DFT results

crystal & symmetry & functional & theoretical VBM–CBM gap [eV] \\
\hline
Zn3Tl3Al2GaO12 & Cm & HSE06@PBE & 2.20 \\